Calculated properties

Ge dangling bond bonded to two Si atoms and one Ge atom near the interface between SiO$_{2}$ and fully relaxed Si$_{0.25}$Ge$_{0.75}$(001), 0.9 Å into the Si0.25Ge0.75 from interface 1, total charge 0, reaction: Ge-H + HF → Ge-F + H2 | r2SCAN+rVV10 (remark: one path at one site in one model; an end point may not be fully relaxed; not checked against measurements) | E$_{IS}$ − [E(neutral passivated site) + E(HF, gas)] -0.41 eV | relative energy of the transition structure (zero: neutral passivated defect alone + gaseous HF) 1.33 eV | ΔE of the final state (reference: passivated site alone at q = 0 and free HF) 0.42 eV | reaction energy for infinitely separated reactants and products -0.45 eV
near-interface trivalent silicon (two Si back bonds, one O back bond), HfSiO$_{4}$ on Si(001), 0.6 Å into the Si from interface 2, the lower (001) face of Si against HfSiO4, total charge 0, reaction: Si-H + HF → Si-F + H2 | r2SCAN+rVV10 (remark: one path at one site in one model; an end point may not be fully relaxed; not checked against measurements) | E$_{IS}$ − [E(neutral passivated site) + E(HF, gas)] -0.47 eV | ΔE of the final state (reference: passivated site alone at q = 0 and free HF) -1.25 eV | reaction energy for infinitely separated reactants and products -1.31 eV